Calculated properties

We ran HSE06 on an interstitial Mo atom in zinc blende InSb (remark: this charge state isn't settled) and found that its distance from the Mo atom to its nearest neighbour, Sb (charge +1) is 2.87 Å.